Simulation summary

## PdAg6Au [P4/mmm]
r2SCAN results
calculated band gap with SOC: 0.00 eV

## monoclinic CsK$_{2}$(CO$_{3}$)$_{2}$ [C2/m]
HSE06 results
calculated energy gap for one spin direction: 6.02 eV

## monoclinic CaN [C2/m]
HSE06 results
largest sphere-integrated N moment magnitude: 0.27 μB

## rhombohedral La$_{2}$RhSe [R$\bar{3}$m]
r2SCAN+rVV10 results
reflectivity for light of wavelength 450 nm: 41 %
reflectivity for light of wavelength 550 nm: 39 %
reflectivity for light of wavelength 633 nm: 33 %
reflectivity for light of wavelength 650 nm: 32 %